Simulation summary

| crystal | symmetry | system | functional | vertical relaxation of surface copper (negative towards the centre of the slab) [Å] |
|---|---|---|---|---|
| (100) Cu3AsS4 surface | P-43m | terminated by half a plane of Cu over 2 S | r2SCAN meta-GGA | -1.05 |